HSE06 run on monoclinic HfO2 [P21/c, no. 14], Pb atom occupying a Hf lattice site, total spin moment of 1 μB in the -1 charge state and 0 μB in the -2 charge state (remark: one charge is never the lowest (negative U)) finished: ΔQ (-1/-2) = 1.73 amu^½ Å, peak atomic displacement for the -1/-2 charge-state pair = 0.14 Å
HISS run on GaN, Ru interstitial defect, spin magnetic moments of 1 and 0 μB in charge states +1 and 0, respectively, metastable in charge state 0 (remark: one charge is never the lowest (negative U)) finished: ΔQ (+1/0) = 6.51 amu^½ Å, peak atomic displacement for the +1/0 charge-state pair = 0.45 Å
HISS run on zinc-blende SiGe [F-43m], Ta on Si's site, an ordered alloy, net spin 1 μB at charge 0 and 2 μB at charge -1 finished: ΔQ (0/-1) = 0.79 amu^½ Å, peak atomic displacement for the 0/-1 charge-state pair = 0.02 Å
r2SCAN run on alpha-Al2O3, Ca atom occupying an Al lattice site, total spin moment of 3 μB in the +2 charge state and 2 μB in the +1 charge state (remark: the spin is unsure; one charge would lose its carrier to a band) finished: ΔQ (+2/+1) = 1.14 amu^½ Å, peak atomic displacement for the +2/+1 charge-state pair = 0.10 Å
HISS run on β-Si3N4, Ge atom occupying a N lattice site, 3-fold Si-coordinated N site, mean distance 1.73 Å, total magnetic moment 0 μB for q = +3 and 1 μB for q = +2, metastable configuration for q = +3 (remark: one charge is never the lowest (negative U)) finished: ΔQ (+3/+2) = 4.75 amu^½ Å, peak atomic displacement for the +3/+2 charge-state pair = 0.64 Å
r2SCAN run on CuAu-I ordered InGaAs2 [P-4m2, no. 115], antisite As on the In sublattice, total spin moment of 0 μB in the +2 charge state and 1 μB in the +1 charge state finished: ΔQ (+2/+1) = 2.12 amu^½ Å, peak atomic displacement for the +2/+1 charge-state pair = 0.10 Å
HISS run on α-quartz SiO2, Ir atom occupying a Si lattice site, spin magnetic moments of 2 and 3 μB in charge states +1 and 0, respectively, metastable in charge state +1 finished: ΔQ (+1/0) = 4.18 amu^½ Å, peak atomic displacement for the +1/0 charge-state pair = 0.33 Å
HSE06 run on Si, complex of a substitutional Au dopant and a substitutional In dopant, total spin moment of 2 μB in the 0 charge state and 1 μB in the -1 charge state (remark: the spin is unsure) finished: ΔQ (0/-1) = 2.41 amu^½ Å, peak atomic displacement for the 0/-1 charge-state pair = 0.13 Å
r2SCAN run on Ge, complex of a vacancy and a F interstitial defect, total spin moment of 1 μB in the 0 charge state and 2 μB in the -1 charge state (remark: the spin is unsure; depends on the cell's size) finished: ΔQ (0/-1) = 2.15 amu^½ Å, peak atomic displacement for the 0/-1 charge-state pair = 0.10 Å
HISS run on wurtzite AlN [P63mc], interstitial C, net spin 0 μB at charge +2 and 1 μB at charge +1, in a metastable form at charge +2 finished: ΔQ (+2/+1) = 3.62 amu^½ Å, peak atomic displacement for the +2/+1 charge-state pair = 0.58 Å
HISS run on 4H-SiC, O atom occupying a C lattice site, at a hexagonal (h) C lattice site, total spin moment 0 μB in the +2 charge state and 1 μB in the +1 charge state finished: ΔQ (+2/+1) = 2.45 amu^½ Å, peak atomic displacement for the +2/+1 charge-state pair = 0.49 Å
r2SCAN run on HfZrO4 [Pc, no. 7], O-site vacancy, on the O sublattice with 2 Hf and 2 Zr neighbours, average bond length 2.19 Å, total magnetization 1 μB for q = +1 and 0 μB for q = 0, in a metastable structure at q = +1 finished: ΔQ (+1/0) = 2.72 amu^½ Å, peak atomic displacement for the +1/0 charge-state pair = 0.11 Å